Simulation summary

O vacancy plus S close to the interface between orthorhombic-phase Hf0.5Zr0.5O2(100) and amorphous SiO2, d = 0.3 Å from interface 1, in the o-Hf0.5Zr0.5O2 region; HISS (remark: one site in one model; the passivant doesn't stay bonded at the defect; includes a wider rearrangement of the stack; its depth differs with its charge; not checked against measurements); binding energy (positive if bound) relative to a free S atom (Fermi level at the VBM of orthorhombic Hf0.5Zr0.5O2) 10.91 eV